| Compound | Space group | Case | Functional | Remark | Result |
|---|---|---|---|---|---|
| amorphous In-Ga oxide (In:Ga = 1:5) | - | O atom (neighbours Ga at 1.89 Å (which has 4 O), Ga at 1.89 Å (4 O), Ga at 1.94 Å (3 O); 3.2 Å from the defect) at an O vacancy holding one H (charge 0; as H on metal; the missing O was bonded to 1 In and 2 Ga; nearest metals Ga at 1.8 Å, Ga at 2.0 Å, In at 2.1 Å, Ga at 3.6 Å and Ga at 3.6 Å) | HSE06 on r2SCAN geometries | not checked against measurements; a learned potential made the glass; it may ionize in a larger cell; this form is never the stable one in HSE06 | isotropic ¹⁷O hyperfine constant a$_{iso}$ -98.0 MHz; ¹⁷O hyperfine principal value (smallest in magnitude) -90.0 MHz; ¹⁷O hyperfine tensor eigenvalue of second-largest magnitude -91.0 MHz; largest-magnitude ¹⁷O A-tensor principal component -114 MHz |
| GaP | F$\bar{4}$3m | Si substituting for P at the (111) coherent twin boundary, a rotation twin, charge -1 | HSE06 on r2SCAN geometries (VASP) | not checked against measurements; uncertain by about 0.005 eV from the potential step across the fault | dopant segregation energy at the site closest to the fault plane, taken from the side of the polar fault with the lower dopant energy, negative values meaning segregation is favored 0.007 eV; minimum segregation energy over sites near the planar fault, for the side of the polar fault on which the defect has the lower energy, negative if bound to the fault -0.001 eV |
| HfO$_2$ | Pca2$_1$ | substitutional Pd on the Hf site | DD-RSH-CAM | - | spectral width of the emission at T = 300 K (e⁻ capture, initial q = -1) 0.85 eV |
| α-cristobalite SiO$_2$(101) at a single-silanol coverage of 4.9 groups/nm² | - | etch step (*O)3Si(CF3) + HCl(g) → (*O)2SiCl(CF3) + *OH (HCl breaking the Si-O back bond), 1.63 nm² cell | transition-state theory on rev-vdW-DF2//r2SCAN+rVV10 | r2SCAN+rVV10 missed its lab check on barriers | log10 of the forward rate per vacant site (s⁻¹) from the gas at a reactant partial pressure of 1 Torr and 25 °C -19.7; log10 of the forward rate per vacant site (s⁻¹) from the gas at a reactant partial pressure of 1 Torr and 250 °C -10.4; log10 of the forward rate per vacant site (s⁻¹) from the gas at a reactant partial pressure of 1 Torr and 600 °C -5.3; log10 of the forward rate constant (s⁻¹) at 25 °C, starting from the adsorbed reactant -15.7; log10 of the forward rate constant (s⁻¹) at 250 °C, starting from the adsorbed reactant -4.0; log10 of the forward rate constant (s⁻¹) at 600 °C, starting from the adsorbed reactant 2.2 |